[r²SCAN] Au4In2Sb [R-3m], (0001) surface, 13.2 Å film: DOS within ~0.2 eV of EF = 0.349 states/eV per atom